Ag at the fcc Cu Σ5 (310)[001] symmetric tilt GB, substitutional at the most open Cu site, one solute per 0.81 nm²
functional: r²SCAN
remark: this method missed its lab check
E_seg relative to a substitutional site in bulk Cu (negative if bound): -0.79 eV